RaCa2Sb2 (10-11) surface (P-3m1), 11.9 Å slab / r2SCAN / surface formation energy 0.40 J m-2
ytterbium nickel borocarbide (1 0 0) surface (I4/mmm), 5.2 Å slab / MACE-MPA-0 (machine-learned potential) / surface formation energy 1.81 J m-2
TiPd2 (0 0 1) surface (I4/mmm), 8.6 Å slab / r2SCAN+SOC / surface formation energy 1.81 J m-2
Hf2GaN (R3m), (11-20) surface, 7.9 Å film / PBEsol / surface formation energy 2.18 J m-2
Mg4PdZn2 (0001) surface (R-3m), 7.2 Å slab / LDA (remark: doubtful: it includes the strain energy of another functional's geometry) / surface formation energy 0.86 J m-2
karelianite (vanadium sesquioxide), (11-20) surface plane, 4.8 Å slab / HISS (remark: doubtful: it includes the strain energy of another functional's geometry) / surface formation energy 1.82 J m-2
C40 titanium disilicide (11-20) surface (P6222), 8.6 Å slab / r2SCAN-L (remark: doubtful: it includes the strain energy of another functional's geometry) / surface formation energy 1.73 J m-2
Hf2CuZn6 (P-3m1), (10-10) surface, 9.2 Å film / r2SCAN / surface formation energy 1.51 J m-2
MgZn2Te3 (1 0 0) surface (I-4m2), 6.5 Å slab / MS0 (remark: doubtful: it includes the strain energy of another functional's geometry) / surface formation energy 0.35 J m-2
SrAu2ZnGa (I-4m2), (100) surface, 12.9 Å film / PBEsol / surface formation energy 0.94 J m-2
MgZn2S3 (I-4m2), (100) surface, 7.7 Å film / r2SCAN+D4 (remark: doubtful: it includes the strain energy of another functional's geometry) / surface formation energy 0.68 J m-2
CoNiSi (0 0 1) surface (Pnma), 3.5 Å slab / PBEsol+SOC / surface formation energy 2.47 J m-2
BaCa2Br6 (11-20) surface (P-31m), 7.4 Å slab / HSE06 / surface formation energy 0.20 J m-2
Ga5P2As2Sb (1 0 0) surface (C2), 17.9 Å slab / PBEsol+D3(BJ) (remark: doubtful: it includes the strain energy of another functional's geometry) / surface formation energy 1.28 J m-2
Rb2ReCl6 (1 1 1) surface (Fm-3m), 23.0 Å slab / r2SCAN+D3(BJ) (remark: not the ground state; doubtful: it includes the strain energy of another functional's geometry) / surface formation energy 0.16 J m-2
Sc3O (11-20) surface (P6322), 8.4 Å slab / PBEsol / surface formation energy 1.60 J m-2
YPdAs (11-20) surface (P63mc), 8.6 Å slab / SevenNet-0 (machine-learned potential) / surface formation energy 1.05 J m-2
Hf2WTiO8 (0 1 0) surface (Immm), 10.0 Å slab / r2SCAN (remark: doubtful) / surface formation energy 1.23 J m-2
CdZn4O5 (1 0 0) surface (I-4), 11.0 Å slab / HSE06 / surface formation energy 1.45 J m-2
Ti5Co7 (10-10) surface (P-3m1), 8.2 Å slab / r2SCAN (remark: doubtful) / surface formation energy 2.48 J m-2
LaGa3 (1 0 0) surface (C2/m), 10.9 Å slab / HSEsol (remark: doubtful: it includes the strain energy of another functional's geometry) / surface formation energy 1.03 J m-2
AlB2-type titanium diboride (10-11) surface (P6/mmm), 8.1 Å slab / r2SCAN / surface formation energy 3.23 J m-2
Sr2PtSn6 (10-10) surface (P-3m1), 11.6 Å slab / PBEsol / surface formation energy 0.50 J m-2
Pd4Ag (0 1 0) surface (Immm), 7.8 Å slab / HSE06 (remark: doubtful: it includes the strain energy of another functional's geometry) / surface formation energy 1.36 J m-2
LaScAgGa (F-43m), (110) surface, 12.6 Å film / PET-MAD-S 1.6 (machine-learned potential) / surface formation energy 0.92 J m-2
AgCu4 (1 1 0) surface (I4/mmm), 7.5 Å slab / r2SCAN / surface formation energy 1.43 J m-2
TiMoSi (0 0 1) surface (Pnma), 12.0 Å slab / PET-OMAD-S (machine-learned potential) / surface formation energy 2.55 J m-2
BaTiV2O8 (1 1 0) surface (C2/m), 4.7 Å slab / PBEsol / surface formation energy 0.39 J m-2
PtAg (R-3m), (10-11) surface, 4.8 Å film / PBEsol / surface formation energy 1.63 J m-2
Zr3NiCu2Al3 (10-10) surface (P-62m), 22.5 Å slab / LDA (remark: doubtful: it includes the strain energy of another functional's geometry) / surface formation energy 2.26 J m-2
NiZn2Al6 (10-10) surface (P-62m), 6.0 Å slab / MACE-MPA-0 (machine-learned potential) / surface formation energy 0.82 J m-2
LaRh2SbAs (1 0 0) surface (P4/nmm), 4.4 Å slab / PBEsol / surface formation energy 1.06 J m-2